Simulation summary

Lu-substituted rutile TiO₂ with interstitial hydrogen (16-f.u. supercell, 1 Lu_Ti, 1 H_i), most stable of the configurations tested, unstressed P1 structure, axes as in ideal rutile with a ≤ b; LDA (remark: the same calculation in r2SCAN+rVV10 missed its lab check; the rutile cell can't hold a distortion that may lower it; the cell is polar, so this may be a frozen ferroelectric's response; undoped rutile TiO2 comes out much too soft); soft-mode frequency ωs in the a direction 151 1/cm; soft-mode frequency along the b axis 64 1/cm; soft-mode frequency ωs in the c direction 66 1/cm; soft-mode fraction of the ionic dielectric constant along a 0.37; relative contribution of the soft mode to the lattice dielectric constant along b 0.11; soft-mode fraction of the ionic dielectric constant along c 0.14
amorphous La2Si2O7, reaction Si-O + H2S → Si-SH + H-O of one molecule with one Si-O bond, at one 1.66 Å bond picked as typical, with the attacked Si bonded to 4 O, and the leaving O to 2 Si at an angle of 118° to the bond, at the transition state; r2SCAN+rVV10 (remark: a learned potential made the glass; other bonds change too; the highest of 2 saddles; a higher saddle may lie on the way); Si–O distance (attacked atom to leaving atom) 2.41 Å; distance from the molecule-derived S to the attacked Si site 2.19 Å; d(S_molecule–H_transferred) 2.74 Å; d(O_leaving–H_transferred) 0.99 Å
pristine (1̄11) facet of m-ZrO₂, C atom (bonded to 2 C and F) of intact adsorbed hexafluorobutadiene, surface coverage 0.75 nm⁻²; r2SCAN ΔSCF on r2SCAN+rVV10 geometries (remark: its lab check passed, but had no case like this; at best metastable, as a reacted form is lower); C 1s BE (vs. E_vac of the adsorbate-free surface, one-point calibration to experiment) 292.24 eV
aluminum (Fm3̄m), interstitial O paired with Ru substituting for Al, periodic simulation cell of 108 sites; PBEsol on rescaled r2SCAN geometries (remark: not checked against measurements; may not be converged with the k-mesh; only an order of magnitude, with no vibrational entropy); base-10 logarithm of the mass-action constant for pair formation at 100 °C (dilute solution, concentrations per host atom) 1.7; base-10 logarithm of the mass-action constant for pair formation at 400 °C (dilute solution, concentrations per host atom) 1.4
Ti2AlC (P63/mmc), Sn migration by the vacancy mechanism, on Al's site, paired with a vacancy of Al; RPBE on r2SCAN geometries (remark: not checked against measurements); impurity–vacancy binding energy (positive if attractive) 0.13 eV
amorphous phase of In-Ga-Zn-O with 1:2:1 cation stoichiometry, O atom (bonded to 2 Ga and 1 Zn; 3.33 Å from the defect) at interstitial H (charge -1; as H on metal; nearest metals In at 1.7 Å, Ga at 1.8 Å, Ga at 2.5 Å, Zn at 3.1 Å and Ga at 3.4 Å); r²SCAN (remark: such values missed their lab check; a learned potential made the glass; usually not the lowest form at this charge; includes a lasting rearrangement of the glass); electric quadrupole coupling constant C_Q of the O-17 nucleus 5.75 MHz; quadrupole asymmetry parameter η 0.31
β-gallium oxide (C2/m), rhodium on the gallium site (Rh_Ga), 1 × 10²⁰ charge-neutral defects per cm³ on octahedral gallium sites; PBEsol (partly with r2SCAN force constants) + T-matrix and Boltzmann transport (remark: the same calculation in r2SCAN missed its lab check; the longest shear waves are probably too slow); average rate of phonon scattering by defects at 1 THz 0.12 ns⁻¹
CH₂CHNCH₂ adsorbed on the Al-terminated Ni₂Al₃(101̄1) surface; RPBE//rev-vdW-DF2 (remark: the same calculation in rev-vdW-DF2 missed its lab check on binding energies); ΔG of adsorption at 200 °C and a pressure of 10 Pa, harmonic adsorbate model -0.87 eV; ΔG of adsorption at 300 °C and a pressure of 10 Pa, harmonic adsorbate model -0.58 eV; ΔG of adsorption at 400 °C and a pressure of 10 Pa, harmonic adsorbate model -0.28 eV
oxidation by H₂O₂(aq) combined with F⁻ of the silicon-germanium bond in the SiH(OH)₂-GeH₃ cluster used to model SiGe, multi-step oxidation pathway, 3 extra explicit waters, 1 mol L⁻¹ pre-associated etchant; B3LYP-D4/C-PCM (remark: this method missed its lab check; ωB97M-V's barriers for Ge and SiGe are far above those from measured etch rates); increase in Gibbs energy at 25 °C across the pair of points setting the barrier in ωB97M-V 37.2 kJ/mol
hafnium nitride (Fm3̄m), beryllium diffusion by exchange with a vacancy, N sublattice, paired with V_N, rich limits at the elemental references or the onset of spontaneous vacancy formation, other compounds not considered; optB86b-vdW on r2SCAN geometries (remark: the same calculation in r2SCAN missed its lab check; diffusion in real samples may be far faster); Ea for diffusion, equilibrium cv, Hf-rich 3.73 eV; Ea for diffusion, equilibrium cv, N-rich 5.39 eV
ordered In₀.₅Al₀.₅P (P4̄m2), molybdenum on the aluminum site (Mo_Al); DD-RSH-CAM; zero-phonon line (ZPL) for electron capture at q = +1 1.24 eV; Franck–Condon relaxation energy on electron trapping by the +1 charge state 0.27 eV; average phonon energy ⟨ħω⟩ for electron trapping at a defect of charge +1 34 meV; HR factor S, lower limit (e⁻ capture, charge state +1) 8.0; classical electron capture barrier ΔEb (initial charge +1) 0.85 eV; emission peak energy for radiative electron capture in charge state +1 0.97 eV
a single Pt adatom on Au(111) under 1.5% of biaxial tension; transition-state theory on RPBE with r2SCAN+rVV10's prefactor (remark: not checked against measurements); surface-diffusion hop rate per path, lowest-barrier direction, 25 °C 3.3e+09 s⁻¹; surface-diffusion hop rate per path, lowest-barrier direction, 100 °C 1.2e+10 s⁻¹; surface-diffusion hop rate per path, lowest-barrier direction, 250 °C 5.6e+10 s⁻¹